Simulation summary

PET-OMat-S (machine-learned potential) predicts that Ca₂GaAl₂ (C2/m, monoclinic) has a bulk modulus of 43 GPa.

PET-OMat-S (machine-learned potential) gives BaAg2Bi2 (P21/m) a bulk modulus of 42 GPa.

DFT-PBEsol gives TiMo2 (P-3m1) a bulk modulus of 217 GPa.

DFT-r2SCAN predicts that La₂Pd₂Cu (Immm, orthorhombic) has a bulk modulus of 83 GPa.

MACE-MPA-0 (machine-learned potential) predicts that Ir₃RhIn₄ (I4/mmm, tetragonal) (remark: doubtful: the cell is unstable against strain in DFT) has a bulk modulus of 169 GPa.

vdW-DF predicts that BrCl (Cmcm, orthorhombic) has a bulk modulus of 8 GPa.

DFT-PBEsol gives RbK2Nb3O9 (P3m1) a bulk modulus of 122 GPa.

DFT-HSE06 predicts that CuAgAl₂S₂Te₂ (P1, triclinic) has a bulk modulus of 58 GPa.

PET-OMAD-S (machine-learned potential) gives HfTi₂Ga₂ (P4/mbm, tetragonal) a bulk modulus of 116 GPa.

MACE-MPA-0 (machine-learned potential) gives Li₄Tl₂ICl₅ (I4̄2m, tetragonal) a bulk modulus of 16 GPa.

PET-MAD-S 1.6 (machine-learned potential) gives MgCd₂Zn₂S₅ (Cm, monoclinic) a bulk modulus of 65 GPa.

DFT-PBEsol predicts that TaNiCu (P6̄m2, hexagonal) has a bulk modulus of 215 GPa.